At the DFT (PBEsol) level, ordered Sn<sub>0.4</sub>Si<sub>0.1</sub>Ge<sub>0.5</sub> [Cm] shows a DOS within ~0.4 eV of E<sub>F</sub> of 0.102 states/eV per atom.

According to r²SCAN+SOC, ScZr8 [I4/mmm] has a calculated energy band gap of 0.00 eV.